Simulation summary

When Y2TeSeF2 (space group C2/m) ((010) in-plane biaxial strain of +1%, no out-of-plane cell relaxation) is calculated with HSE06, the theoretical Eg is 1.60 eV. We ran HSE06 on Zn2Pd2MgBa (space group P-3m1) and found that its ΔHf is -0.60 eV per atom. When FeB-type HfSi (+2.25% [010]/[100] shear strain) is calculated with r2SCAN (remark: without LO-TO splitting), the highest Γ-point phonon frequency is 412 cm^-1. When VS2 (space group R-3m) is calculated with vdW-DF2, the density of states N(E) averaged over approximately EF ± 0.4 eV is 0.790 states/eV per atom, the spin polarisation in the vicinity of the Fermi level is 50.32 % and the maximum site-projected spin moment is 0.978 μ_B.